Computed values

At the SCAN+rVV10 level, orthorhombic InGa₄P₂N₂Sb (Imm2, orthorhombic) (remark: doubtful: it includes the strain energy of another functional's geometry) shows a mixing energy relative to InGa₄P₄Sb and InGa₄N₄Sb in the Imm2 structure of 126.9 meV/atom. According to DD-PBE0, rhombohedral BaMgS₂O₈ (R3̄, rhombohedral) has a calculated widest DOS gap near the Fermi level EF of 10.30 eV and a calculated E_gap (HOMO-LUMO) of 10.30 eV. According to DFT-r2SCAN, the neutral Nb vacancy in tetragonal ScSi₂NbO₈ (I4̄, tetragonal) (48-atom host supercell, chemical potentials taken from the elemental phases) has an energy of formation of 17.7 eV. At the r2SCAN+SOC level, orthorhombic V₅Ga₂Si (vanadium gallium silicide) (Fmmm, orthorhombic) shows a density of electronic states g(E) within roughly 0.4 eV on either side of the Fermi level of 0.554 states/eV per atom. According to PET-MAD-S 1.6 (machine-learned potential), S replacing Te (site 1 of 2) in monoclinic Y₄SnPTe₂ (P2/m, monoclinic) (1-in-8 replacement) has a substitution energy of -0.5 eV. According to DFT-HSE06, monoclinic intermetallic Ca₂MgRh₂ (C2/m, monoclinic) has a calculated band gap of 0.0 eV. According to DFT-PBEsol, the neutral Au vacancy (next to 8 Au, 1 Hf and 3 In) in monoclinic intermetallic HfAu₆In (C2/m, monoclinic) (32-atom host supercell, chemical potentials taken from the elemental phases) has an energy of formation of 0.4 eV. According to DFT-r2SCAN, the neutral N vacancy (next to 6 Hf) in rhombohedral Hf₃Ti₂C₂N₃ (R3̄m, rhombohedral) (supercell of 40 atoms) has a density of electronic states g(E) within roughly 0.4 eV on either side of the Fermi level of 0.294 states/eV per atom. At the DFT-r2SCAN level, the (010) surface plane of monoclinic AgCuGeSe₃ (Cc, monoclinic) (18.1 Å thick) shows a calculated minimum direct band gap of 0.280 eV. According to DFT-PBEsol, the (11-20) surface of Mg2CdZnSe4 (P3m1) (10.4 Å film) has an ionisation energy of 5.8 eV. According to PBEsol+DMFT, the (010) surface plane of monoclinic ZrCoSi (zirconium cobalt silicide) (P2₁/m, monoclinic) (3.8 Å thick) has a calculated band gap of 0.0 eV. At the mTASK level, the (100) surface plane of monoclinic YSc₂N₃ (yttrium scandium nitride) (P2₁/m, monoclinic) (5.6 Å thick) shows a calculated minimum direct band gap of 1.896 eV.